[r2SCAN] AlAuCu (I4mm, tetragonal): density of states at the Fermi level = 0.25 per eV per atom
[r2SCAN] SnIn5Ba5 (P-6m2, hexagonal): density of states at the Fermi level = 0.33 per eV per atom
[r2SCAN] GaRh4Ti3 (Pmma, orthorhombic): density of states at the Fermi level = 0.75 per eV per atom
[r2SCAN] Ta4Ti2C3P3 (C2/c, monoclinic): density of states at the Fermi level = 0.23 per eV per atom
[r2SCAN] MgIn5Sn (P4/mmm): density of states at the Fermi level = 0.41 per eV per atom
[r2SCAN] TiNi9Si2 (P4/mmm): density of states at the Fermi level = 0.40 per eV per atom
[r2SCAN] Cu6Ag6Sb4SeS12 (I-43m, cubic): density of states at the Fermi level = 0.49 per eV per atom
[r2SCAN+rVV10] In2Sn2Bi (I4/mmm): density of states at the Fermi level = 0.46 per eV per atom
[r2SCAN] SrCaGa3 (Cmcm): density of states at the Fermi level = 0.47 per eV per atom
[r2SCAN+rVV10] Nb2TiTe6 (C2/m, monoclinic): density of states at the Fermi level = 0.50 per eV per atom
[r2SCAN] ZnNi2CoSc4 (R-3m, rhombohedral): density of states at the Fermi level = 0.55 per eV per atom
[r2SCAN] Zr3CP (Cmcm): density of states at the Fermi level = 0.38 per eV per atom